DFT results

## Cu3IrMg4 in P4/mmm, no. 123
r²SCAN+SOC results
average DOS within approximately ±0.2 eV of the Fermi level: 0.385 states/eV per atom

## CoMo2Rh in Pmmm, no. 47
PBEsol results
average DOS within approximately ±0.2 eV of the Fermi level: 0.616 states/eV per atom
average vF: 4.948 10⁵ m/s